Computed values

formula  symmetry  case  functional  E_surf [J/m2]
monoclinic ScHf3Si4  Pm  (011) surface  DFT (r2SCAN)  1.76
tetragonal TiMo7  P4/mmm  (211) surface  DFT (r2SCAN)  3.33
tetragonal TbAu2Si2  I4/mmm  (103) surface  DFT (r2SCAN)  0.88
orthorhombic Ag2O3 (disilver trioxide)  Fdd2  (111) surface  DFT (r2SCAN)  0.85
W3Ge4  I4/mmm  (112) surface  DFT (r2SCAN)  1.83
orthorhombic Nb2SbO6F  Imma  (110) surface  DFT (r2SCAN)  0.21
orthorhombic BiNbO4 (bismuth orthoniobate)  Pnna  (101) surface  DFT (r2SCAN)  0.71
Ce3GeO8  I-42m  (112) surface  DFT (r2SCAN)  1.03